Simulation summary

Within PET-OMat-S (machine-learned potential), InN5Sc4 in Immm, No. 71 is found to have a shear modulus (Hill average) of 128.5 GPa and a Young's modulus (Hill average) of 313.6 GPa.
Within GFN1-xTB (tight binding), AlAs2Ga in C222, No. 21 (+3% biaxial strain in the (010) plane, other dimensions held) is found to have an energy relative to the unstrained cell of 15.52 meV/atom and a mean in-plane stress, positive in tension of 3.347 GPa.
Within PBE, InAlSb2 in R3m (+4.5% shear strain between [1-100] and [0001]) is found to have a lowest optical phonon at the zone centre (negative if imaginary) of 39.55 cm⁻¹.
Within r²SCAN, NbP2Ta in Pmm2, No. 25 (-1% uniaxial strain along [100]) is found to have a density of states within about 0.2 eV of the Fermi level of 0.152 states/eV per atom.
InSe (indium monoselenide) in Pnnm, No. 58 was studied in LDA, where its volume equals 24.7 Å³ per atom.
NaSSbTe in Pmm2, No. 25 was studied in PET-OMat-S (machine-learned potential) (remark: doubtful: it includes the strain energy of another functional's geometry), where its formation energy equals -0.43 eV per atom.
Within WC, zinc-blende HgSe in F-43m is found to have a bulk modulus of 51 GPa. Experiment gives it a bulk modulus of 53.8 GPa.
C15 MgZn2 in Fd-3m was studied in PBE (remark: without LO-TO splitting), where its highest zone-center phonon equals 267 cm⁻¹.
Cu3Fe2Pt2 in I4/mmm, No. 139 was studied in PBE, where its magnetic moment equals 0.87 μB per atom.
BaIP in Cc, No. 9 (+1.6% biaxial strain in the (010) plane) was studied in PET-OMat-S (machine-learned potential), where its lowest optical phonon at the zone centre (negative if imaginary) equals 26.20 cm⁻¹.
Within r²SCAN, Mg2PbSi in P6_3/mmc, No. 194 is found to have a formation energy of 0.42 eV per atom.
Within PET-OMat-S (machine-learned potential), N2TiZr in P4/mmm, No. 123 (+1% uniaxial strain along [001], other dimensions held) is found to have a lowest optical phonon at the zone centre (negative if imaginary) of 213.3 cm⁻¹.
Ba2CuS3 in P-6, No. 174 (on the lattice of Ba2CuSe3) was studied in PW91, where its magnetic moment equals 0.16 μB per atom.
Within r²SCAN+rVV10, Al4P3As in Amm2 is found to have a volume of 20.9 Å³ per atom.
AgORb in I4/mmm, No. 139 (started as I-4m2) was studied in WC (remark: doubtful: it includes the strain energy of another functional's geometry), where its energy relative to the I4/mmm structure equals 0.01 meV/atom.
Fe2Mn in P-3m1, No. 164 (+1.5% biaxial strain in the (0001) plane, other dimensions held) was studied in WC, where its magnetic moment equals 1.71 μB per atom.